ordered SnS0.5Se1.5 (No. 12) was studied in PBE+D3(BJ), where its cell volume per atom equals 24.9 A^3/atom.

ordered Sn0.5Ge0.5(10-10) surface (No. 164) (7.4 Å thick hydrogen-passivated film) was studied in PET-MAD-S 1.6 (machine-learned potential), where its surface energy γ relative to the bulk crystal and gas-phase H2 equals 0.322 J/m².

Within PBE, a thin (110)-oriented layer of GaSb (thickness t ≈ 9 Å) is found to have a lattice constant a of 4.394 Å, a lattice parameter b of 6.214 Å, an avg. NN distance r_NN of 2.678 Å and a thickness t measured between outermost atomic centres of 7.172 Å.

Within PBE+D3(BJ), a 2D sheet of ordered Hf0.5Ti0.5S2 (No. 10) (2 ML) is found to have a calculated direct gap E_g,dir of 0.341 eV.

A neutral Ga vacancy (site 4 of 5) in Ga5AlP6 (Pm) (24-atom cell, from the pure elements) was studied in MACE-MPA-0 (machine-learned potential), where its defect formation energy equals 2.83 eV.

The (100) surface of NiAgIn4 (I422) (6.8 Å film) was studied in SevenNet-0 (machine-learned potential), where its γ_surf equals 0.38 J/m².

Co2Rh(010) surface (No. 71) (slab thickness = 9.0 Å) was studied in LDA (remark: doubtful: it includes the strain energy of another functional's geometry), where its γ_surf equals 3.00 J/m².

Within PBEsol, germanium incorporated on the indium sublattice (GeIn) (site 2 of 2) in GaIn2P3 (No. 156) (sublattice concentration 1/8) is found to have a calculated largest gap near E_F of 0.520 eV and a calculated E_LUMO − E_HOMO of 0.000 eV.